DFT results

compound; case; functional; remark; result
bare Cu(111) surface; "band of the antisymmetric C-H stretch of CH3 bonded to C (mixed with the antisymmetric C-H stretch of CH2 bonded to C and S; the lower in wavenumber of 2 such; one mode per cell) at the reacting site after the step EtSH → SEt* + H* (EtSH dissociates at a bond to H), 0.9 nm² cell"; rev-vdW-DF2; the product may have lower forms; mean length of the stretching bonds 1.103 Å
Si(001)-2×1 with adsorbed H on all spectator sites; "band of the Si-Cl stretch of Cl bonded to Si (mixed with the antisymmetric Si-C stretch of C bonded to four Si; skeletal bend at C bonded to four Si; the higher in wavenumber of 2 such; one mode per cell) at the reacting site after the step SiH2Cl2(g) → SiH2Cl* + Cl* (at the two atoms of one dimer (bare Si and bare C)), 2.4 nm² cell"; rev-vdW-DF2; the product may have lower forms; mean length of the stretching bonds 2.072 Å
hydroxylated monoclinic ZrO₂(1̄11) with terminal OH, bridging OH and H₂O densities of 2.3, 2.3 and 2.3 nm⁻² respectively; band of the O-H stretch of OH bonded to Zr (3 modes per cell), 1.3 nm² cell; r2SCAN+rVV10; -; "mean length of the stretching bonds 0.963 Å; Cartesian force constant between the bond's two atoms (along the bond) 49.2 eV/Å²"
SiO₂(101) (α-cristobalite, 4.9 single silanols/nm²); band of the O-H stretch of OH bonded to Si (2 modes per cell) at the reacting site before the step Hf-O-H* + ZrCl4 → Hf-O-ZrCl3* + HCl (earlier: HfCl4 binds at O-H and loses Cl as HCl, then H2O replaces the grafted group's Cl with OH, releasing HCl (three times)), 1.6 nm² cell; rev-vdW-DF2; -; mean length of the stretching bonds 0.975 Å
hydroxylated monoclinic HfO2(-111), with 2.3 terminal OH and 2.3 bridging OH per nm²; band of the symmetric Si-C stretch of CH3 bonded to Si (one mode per cell) at the reacting site after the step O-H* + SiMe3(NMe2) → O-SiMe3* + HNMe2, 1.3 nm² cell; DFT-PBEsol; the product may have lower forms; mean length of the stretching bonds 1.871 Å
bare Ru(0001); band of the symmetric Ru-O stretch of O bonded to three Ru (one mode per cell) at the reacting site after the step MoO2Cl2 → MoOCl2* + O*, 1.0 nm² cell; DFT-PBEsol; the product may have lower forms; mean length of the stretching bonds 1.979 Å
hydroxylated MgO(111), with 13.1 bridging OH per nm²; "band of the antisymmetric Si-C stretch of CH3 bonded to Si (mixed with the rock of CH3 bonded to Si; one mode per cell) at the reacting site after the step O-H* + SiMe3(NMe2) → O-SiMe3* + HNMe2, 0.9 nm² cell"; rev-vdW-DF2; the product may have lower forms; mean length of the stretching bonds 1.902 Å
Ge(110) slab with H atoms on the remaining surface sites; band of the Si-H stretch of SiH2 bonded to C and Ge (2 modes per cell) at the reacting site after the step SiH3CH3(g) → SiH2CH3* + H* (at two bonded surface atoms (bare Ge and bare Ge)), 1.4 nm² cell; rev-vdW-DF2; the product may have lower forms; mean length of the stretching bonds 1.497 Å